Computed values

Crystal; System; Functional; Remark; Result
Ru(0001) (clean surface); "reaction SiH3(NiPr2) → SiH2(NiPr2)* + H* (SiH3(NiPr2) = (diisopropylamino)silane) at a full inhibitor layer of butanethiol (bound by BuSH → C4H9S* + ½ H2; 5.7 per nm²), less one molecule per cell,, surface cell area 1.57 nm², p = 10 Pa"; transition-state theory on r²SCAN+rVV10; "not checked against measurements; from a constrained structure, not a true saddle; other bonds change too; the top may be a constrained point on the way into the layer; with estimated vibrations"; "log10 of the site-normalized net reaction rate in s⁻¹ at 150 °C, with competing channels neglected -7.8; log10 of the site-normalized net reaction rate in s⁻¹ at 250 °C, with competing channels neglected -6.6; log10 of the site-normalized net reaction rate in s⁻¹ at 350 °C, with competing channels neglected -5.8"
decomposition of chemisorbed or physisorbed AlHI to surface-bound AlI and H on Al/Ir-terminated IrAl(110); -; optB88-vdW//rev-vdW-DF2; "this method puts whole depositions too far uphill; a bond is so stretched that an adsorbate may be little more than its pieces"; reaction energy with each species adsorbed separately -0.15 eV
perovskite polymorph of BaTiO₃; (110) film, biaxial ε_∥ = +2%, SG Cm, pc axes a ≤ b; DFT (PBEsol); "not checked against measurements; the cell is polar, so this may be a frozen ferroelectric's response"; ionic polarisation using formal charges 28.9 μC cm⁻²
non-crystalline SiO₂ carrying 4.1 Si-CH₃ terminations per nm² of surface; "surface Si atom (bonded to 2 O and C, and to F of the adsorbate; 1.9 Å below the adsorbate-free surface's top heavy atom) beside reacted BF3 (split into CH3BF2 (with CH3 from the slab, with no bond to the surface) and F (on Si)), surface coverage 0.69 nm⁻²"; PBEsol ΔSCF on r²SCAN+rVV10 geometries; "its lab check passed, but had no case like this; one small patch, and a learned potential made the glass; other products may be lower"; "Si 2p3/2 XPS peak position on a binding-energy scale zeroed at the adsorbate-free surface's vacuum level and calibrated with one measured line 107.53 eV; silicon 2p3/2 core-electron binding energy shift (ΔCEBE) from the same level in the substrate -0.30 eV"